Calculated properties

DFT (PBEsol) predicts that Bi substituting for Mg in MgVO3 [Cmcm] (1 in 6) (remark: doubtful: the cell isn't fully relaxed) has a total spin moment ms of the cell of 7 μB and a largest atomic spin magnetic moment of 0.854 μB. rev-vdW-DF2 predicts that Ba₅Al₅P [P6̄m2] has a density of electronic states g(E) within roughly 0.4 eV on either side of the Fermi level of 0.404 states/eV per atom. hybrid DFT (HSE06) predicts that a neutral oxygen monovacancy in strontium tellurate [I4₁/a] (24-atom cell, from the pure elements) (remark: doubtful: it includes the strain energy of another functional's geometry) has a formation enthalpy of 1.15 eV. r²SCAN+D3(BJ) predicts that a bismuth-for-selenium substitution (site 2 of 5) in Pt₅SSe₅Te₄ [P3m1] (1 in 15) has a substitution energy of -0.02 eV. DFT (r2SCAN) predicts that Zr5GeSb3 [P63/mcm] has a density of electronic states g(E) within roughly 0.4 eV on either side of the Fermi level of 0.451 states/eV per atom. DFT (PBEsol) predicts that a ruthenium-for-cobalt substitution (next to 9 Co, 1 Fe and 2 Ni) in FeCo₇Ni₂ [P1̄] (1 in 21) has a density of electronic states g(E) within roughly 0.4 eV on either side of the Fermi level of 1.185 states/eV per atom, a spin polarization near the Fermi level of -43.62 %, a total spin moment ms of the cell of 43.83 μB and a largest atomic spin magnetic moment of 2.636 μB. r²SCAN+D3(BJ) gives the (001) surface of Ti5VRh6 [Immm] (12.1 Å film) a surface energy γ of 2.82 J/m^2. DFT (r2SCAN) gives a neutral silicon monovacancy (site 4 of 4) in RuCo₇Si₈ [R3] (32-atom cell) a density of electronic states g(E) within roughly 0.4 eV on either side of the Fermi level of 0.344 states/eV per atom, a spin polarization near the Fermi level of -27.93 %, a total spin moment ms of the cell of 7.893 μB and a largest atomic spin magnetic moment of 0.936 μB. DFT (r2SCAN) gives a neutral silicon monovacancy (site 4 of 4) in Ge₃Si₄ [R3̄m] (42-atom cell, Si-rich) (remark: doubtful) a formation enthalpy of 3.16 eV. DFT (PBEsol) gives a Mg₂La₈In(001) slab [C2/m] (15.2 Å film) a density of electronic states g(E) within roughly 0.2 eV on either side of the Fermi level of 1.200 states/eV per atom. HSE12s gives a SnN₂(001) slab [Pa3̄] (12.7 Å film) an ionization potential (IP) of 4.52 eV. DFT (PBEsol) predicts that MgAg₅Bi₂Se₈ [P4̄2m] (middle pair) has a density of electronic states g(E) within roughly 0.4 eV on either side of the Fermi level of 0.534 states/eV per atom and an E(pair) − E(isolated defects) of 0.026 eV.